Calculated properties

Formula & Symmetry & Case & Method & Remark & Result \\
\hline
beta-Ga$_{2}$O$_{3}$ & - & tungsten on the gallium site, octahedral Ga site, charge +2, 1 unpaired electron, no free-carrier scattering, 1e20 defects/cm³ & r2SCAN + T-matrix and Boltzmann transport & this method missed its lab check on dopants that give free carriers; leaves out scattering by the defect's spin or reorientation & mean phonon-defect scattering rate from the mass change alone (1.5 THz) 1.7 ns⁻¹; mean phonon-defect scattering rate from the mass change alone (2 THz) 9.6 ns⁻¹; mean phonon-defect scattering rate from the mass change alone (3 THz) 82 ns⁻¹; mean phonon-defect scattering rate from the mass change alone (4 THz) 53 ns⁻¹; mean phonon-defect scattering rate from the mass change alone (6 THz) 26 ns⁻¹ \\
bixbyite In2O3 & Ia-3 & P on O's site, charge +3, P relaxed off the site, like an interstitial beside a vacancy, no free-carrier scattering, 1e20 defects/cm³ & HSE06 (partly with r2SCAN force constants) + T-matrix and Boltzmann transport & the same calculation in r2SCAN missed its lab check on dopants that give free carriers & mean phonon-defect scattering rate from the mass change alone (0.5 THz) 0.00025 ns⁻¹; mean phonon-defect scattering rate from the mass change alone (1 THz) 0.0038 ns⁻¹; mean phonon-defect scattering rate from the mass change alone (1.5 THz) 0.019 ns⁻¹; mean phonon-defect scattering rate from the mass change alone (2 THz) 0.059 ns⁻¹; mean phonon-defect scattering rate from the mass change alone (3 THz) 0.23 ns⁻¹; mean phonon-defect scattering rate from the mass change alone (4 THz) 0.29 ns⁻¹ \\
C & #227 & barium substitutional, charge +2, 2 unpaired electrons, no free-carrier scattering, 1e20 defects/cm³ & r2SCAN + T-matrix and Boltzmann transport & this method missed its lab check on dopants that give free carriers; leaves out scattering by the defect's spin or reorientation & mean phonon-defect scattering rate from the mass change alone (4 THz) 9.7 ns⁻¹; mean phonon-defect scattering rate from the mass change alone (6 THz) 270 ns⁻¹; mean phonon-defect scattering rate from the mass change alone (8 THz) 640 ns⁻¹; mean phonon-defect scattering rate from the mass change alone (12 THz) 92 ns⁻¹; mean phonon-defect scattering rate from the mass change alone (16 THz) 58 ns⁻¹; mean phonon-defect scattering rate from the mass change alone (24 THz) 76 ns⁻¹ \\
aluminum antimonide (AlSb) & #216 & iron on the aluminum site, neutral, 5 unpaired electrons, 1e20 defects/cm³ & r2SCAN + T-matrix and Boltzmann transport & this method missed its lab check; leaves out scattering by the defect's spin or reorientation & mean phonon-defect scattering rate from the mass change alone (0.5 THz) 0.0039 ns⁻¹; mean phonon-defect scattering rate from the mass change alone (1 THz) 0.086 ns⁻¹; mean phonon-defect scattering rate from the mass change alone (1.5 THz) 1.1 ns⁻¹; mean phonon-defect scattering rate from the mass change alone (2 THz) 4.9 ns⁻¹; mean phonon-defect scattering rate from the mass change alone (3 THz) 3.5 ns⁻¹ \\
zincite (ZnO) & - & nitrogen on the oxygen site, neutral, 1 unpaired electron, 1e20 defects/cm³ & PBEsol (partly with r2SCAN force constants) + T-matrix and Boltzmann transport & the same calculation in r2SCAN missed its lab check; leaves out scattering by the defect's spin or reorientation; the change in the bonds probably reaches beyond the atoms calculated; sensitive to a small gap between the defect's levels & mean phonon-defect scattering rate from the mass change alone (1.5 THz) 0.00077 ns⁻¹; mean phonon-defect scattering rate from the mass change alone (2 THz) 0.0024 ns⁻¹; mean phonon-defect scattering rate from the mass change alone (3 THz) 0.019 ns⁻¹; mean phonon-defect scattering rate from the mass change alone (4 THz) 0.015 ns⁻¹ \\
zinc-blende InP & F-43m & Ni on In's site, charge -1, 2 unpaired electrons, no free-carrier scattering, 1e20 defects/cm³ & r2SCAN + T-matrix and Boltzmann transport & this method missed its lab check on dopants that give free carriers; leaves out scattering by the defect's spin or reorientation & mean phonon-defect scattering rate from the mass change alone (0.5 THz) 0.012 ns⁻¹; mean phonon-defect scattering rate from the mass change alone (1 THz) 0.24 ns⁻¹; mean phonon-defect scattering rate from the mass change alone (1.5 THz) 1.9 ns⁻¹; mean phonon-defect scattering rate from the mass change alone (2 THz) 12 ns⁻¹; mean phonon-defect scattering rate from the mass change alone (3 THz) 64 ns⁻¹ \\
3C-SiC & #216 & chlorine on the carbon site, charge +2, 1 unpaired electron, no free-carrier scattering, 1e20 defects/cm³ & HSE06 (partly with r2SCAN force constants) + T-matrix and Boltzmann transport & the same calculation in r2SCAN missed its lab check on dopants that give free carriers; leaves out scattering by the defect's spin or reorientation; from a small supercell, whose images affect the defect strongly & mean phonon-defect scattering rate from the mass change alone (2 THz) 0.048 ns⁻¹; mean phonon-defect scattering rate from the mass change alone (3 THz) 0.27 ns⁻¹; mean phonon-defect scattering rate from the mass change alone (4 THz) 1.0 ns⁻¹; mean phonon-defect scattering rate from the mass change alone (6 THz) 8.7 ns⁻¹; mean phonon-defect scattering rate from the mass change alone (8 THz) 44 ns⁻¹; mean phonon-defect scattering rate from the mass change alone (12 THz) 22 ns⁻¹ \\
zinc-blende BP & F-43m & Ni on B's site, charge +1, no free-carrier scattering, 1e20 defects/cm³ & r2SCAN + T-matrix and Boltzmann transport & this method missed its lab check on dopants that give free carriers; rough, as its electronic state depends on the k-points & mean phonon-defect scattering rate from the mass change alone (1.5 THz) 0.089 ns⁻¹; mean phonon-defect scattering rate from the mass change alone (2 THz) 0.31 ns⁻¹; mean phonon-defect scattering rate from the mass change alone (3 THz) 2.1 ns⁻¹; mean phonon-defect scattering rate from the mass change alone (4 THz) 11 ns⁻¹; mean phonon-defect scattering rate from the mass change alone (6 THz) 190 ns⁻¹; mean phonon-defect scattering rate from the mass change alone (8 THz) 85 ns⁻¹ \\
alpha-Al$_{2}$O$_{3}$ & - & arsenic on the oxygen site, neutral, 1 unpaired electron, 1e20 defects/cm³ & HSE06 (partly with r2SCAN force constants) + T-matrix and Boltzmann transport & the same calculation in r2SCAN missed its lab check; leaves out scattering by the defect's spin or reorientation & mean phonon-defect scattering rate from the mass change alone (2 THz) 0.41 ns⁻¹; mean phonon-defect scattering rate from the mass change alone (3 THz) 2.8 ns⁻¹; mean phonon-defect scattering rate from the mass change alone (4 THz) 15 ns⁻¹; mean phonon-defect scattering rate from the mass change alone (6 THz) 130 ns⁻¹; mean phonon-defect scattering rate from the mass change alone (8 THz) 67 ns⁻¹; mean phonon-defect scattering rate from the mass change alone (12 THz) 30 ns⁻¹ \\
B1 MgO & - & hafnium on the magnesium site, charge +1, 1 unpaired electron, no free-carrier scattering, 1e20 defects/cm³ & PBEsol (partly with r2SCAN force constants) + T-matrix and Boltzmann transport & the same calculation in r2SCAN missed its lab check on dopants that give free carriers; leaves out scattering by the defect's spin or reorientation; the force constants are rough; sensitive to a small gap between the defect's levels & mean phonon-defect scattering rate from the mass change alone (2 THz) 9.9 ns⁻¹; mean phonon-defect scattering rate from the mass change alone (3 THz) 400 ns⁻¹; mean phonon-defect scattering rate from the mass change alone (4 THz) 200 ns⁻¹; mean phonon-defect scattering rate from the mass change alone (6 THz) 46 ns⁻¹; mean phonon-defect scattering rate from the mass change alone (8 THz) 25 ns⁻¹; mean phonon-defect scattering rate from the mass change alone (12 THz) 20 ns⁻¹ \\
zinc blende GaAs & #216 & tantalum on the gallium site, charge +1, 1 unpaired electron, no free-carrier scattering, 1e20 defects/cm³ & HSE06 (partly with r2SCAN force constants) + T-matrix and Boltzmann transport & the same calculation in r2SCAN missed its lab check on dopants that give free carriers; leaves out scattering by the defect's spin or reorientation; from a small supercell, whose images affect the defect strongly; rough, as its distortion may be an artifact of one k-point; the force constants are rough & mean phonon-defect scattering rate from the mass change alone (0.5 THz) 0.029 ns⁻¹; mean phonon-defect scattering rate from the mass change alone (1 THz) 0.74 ns⁻¹; mean phonon-defect scattering rate from the mass change alone (1.5 THz) 12 ns⁻¹; mean phonon-defect scattering rate from the mass change alone (2 THz) 64 ns⁻¹; mean phonon-defect scattering rate from the mass change alone (3 THz) 23 ns⁻¹; mean phonon-defect scattering rate from the mass change alone (4 THz) 6.7 ns⁻¹ \\
zinc blende GaP & #216 & chromium on the gallium site, charge -1, 4 unpaired electrons, no free-carrier scattering, 1e20 defects/cm³ & r2SCAN + T-matrix and Boltzmann transport & this method missed its lab check on dopants that give free carriers; leaves out scattering by the defect's spin or reorientation; rough, as its electronic state depends on the k-points & mean phonon-defect scattering rate from the mass change alone (0.5 THz) 0.00059 ns⁻¹; mean phonon-defect scattering rate from the mass change alone (1 THz) 0.010 ns⁻¹; mean phonon-defect scattering rate from the mass change alone (1.5 THz) 0.063 ns⁻¹; mean phonon-defect scattering rate from the mass change alone (2 THz) 0.27 ns⁻¹; mean phonon-defect scattering rate from the mass change alone (3 THz) 3.9 ns⁻¹ \\
tetragonal rutile SnO$_{2}$ & - & arsenic on the oxygen site, charge +3, As relaxed off the site, like an interstitial beside a vacancy, no free-carrier scattering, 1e20 defects/cm³ & HSE06 (partly with r2SCAN force constants) + T-matrix and Boltzmann transport & the same calculation in r2SCAN missed its lab check on dopants that give free carriers & mean phonon-defect scattering rate from the mass change alone (1.5 THz) 0.21 ns⁻¹; mean phonon-defect scattering rate from the mass change alone (2 THz) 0.77 ns⁻¹; mean phonon-defect scattering rate from the mass change alone (3 THz) 13 ns⁻¹; mean phonon-defect scattering rate from the mass change alone (4 THz) 15 ns⁻¹; mean phonon-defect scattering rate from the mass change alone (6 THz) 24 ns⁻¹; mean phonon-defect scattering rate from the mass change alone (8 THz) 25 ns⁻¹ \\
beta-Si$_{3}$N$_{4}$ & - & selenium on the nitrogen site, 2c (on the threefold axis) N site, charge -1, no free-carrier scattering, 1e20 defects/cm³ & r2SCAN + T-matrix and Boltzmann transport & this method missed its lab check on dopants that give free carriers; this method makes the pure crystal's conductivity far too high & mean phonon-defect scattering rate from the mass change alone (2 THz) 0.84 ns⁻¹; mean phonon-defect scattering rate from the mass change alone (3 THz) 7.3 ns⁻¹; mean phonon-defect scattering rate from the mass change alone (4 THz) 29 ns⁻¹; mean phonon-defect scattering rate from the mass change alone (6 THz) 130 ns⁻¹; mean phonon-defect scattering rate from the mass change alone (8 THz) 74 ns⁻¹; mean phonon-defect scattering rate from the mass change alone (12 THz) 48 ns⁻¹ \\
zinc blende InAs & #216 & tin on the arsenic site, charge +1, 2 unpaired electrons, no free-carrier scattering, 1e20 defects/cm³ & PBEsol (partly with r2SCAN force constants) + T-matrix and Boltzmann transport & the same calculation in r2SCAN missed its lab check on dopants that give free carriers; leaves out scattering by the defect's spin or reorientation; rough, as its electronic state depends on the k-points; the host's gap nearly or wholly closes in this functional & mean phonon-defect scattering rate from the mass change alone (0.5 THz) 0.012 ns⁻¹; mean phonon-defect scattering rate from the mass change alone (1 THz) 0.44 ns⁻¹; mean phonon-defect scattering rate from the mass change alone (1.5 THz) 4.3 ns⁻¹; mean phonon-defect scattering rate from the mass change alone (2 THz) 2.2 ns⁻¹ \\
zinc indium gallium oxide (ZnInGaO$_{4}$) & #160 & iridium on the indium site, ordered model, neutral, 1e20 defects/cm³ & HSE06 (partly with r2SCAN force constants) + T-matrix and Boltzmann transport & the same calculation in r2SCAN missed its lab check; the real, disordered material conducts heat much less well & mean phonon-defect scattering rate from the mass change alone (0.5 THz) 0.0070 ns⁻¹; mean phonon-defect scattering rate from the mass change alone (1 THz) 0.13 ns⁻¹; mean phonon-defect scattering rate from the mass change alone (1.5 THz) 0.87 ns⁻¹; mean phonon-defect scattering rate from the mass change alone (2 THz) 6.4 ns⁻¹; mean phonon-defect scattering rate from the mass change alone (3 THz) 16 ns⁻¹; mean phonon-defect scattering rate from the mass change alone (4 THz) 32 ns⁻¹ \\
diamond-cubic Ge & #227 & iridium substitutional, charge -1, no free-carrier scattering, 1e20 defects/cm³ & PBEsol (partly with r2SCAN force constants) + T-matrix and Boltzmann transport & the same calculation in r2SCAN missed its lab check on dopants that give free carriers; rough, as its electronic state depends on the k-points; the host's gap nearly or wholly closes in this functional; the force constants are rough; sensitive to a small gap between the defect's levels & mean phonon-defect scattering rate from the mass change alone (0.5 THz) 0.042 ns⁻¹; mean phonon-defect scattering rate from the mass change alone (1 THz) 1.1 ns⁻¹; mean phonon-defect scattering rate from the mass change alone (1.5 THz) 30 ns⁻¹; mean phonon-defect scattering rate from the mass change alone (2 THz) 41 ns⁻¹; mean phonon-defect scattering rate from the mass change alone (3 THz) 20 ns⁻¹; mean phonon-defect scattering rate from the mass change alone (4 THz) 15 ns⁻¹ \\
ZnTe & F-43m & Sn on Te's site, charge -2, no free-carrier scattering, 1e20 defects/cm³ & r2SCAN + T-matrix and Boltzmann transport & this method missed its lab check on dopants that give free carriers; the change in the bonds probably reaches beyond the atoms calculated & mean phonon-defect scattering rate from the mass change alone (0.5 THz) 0.00044 ns⁻¹; mean phonon-defect scattering rate from the mass change alone (1 THz) 0.011 ns⁻¹; mean phonon-defect scattering rate from the mass change alone (1.5 THz) 0.12 ns⁻¹; mean phonon-defect scattering rate from the mass change alone (2 THz) 0.18 ns⁻¹ \\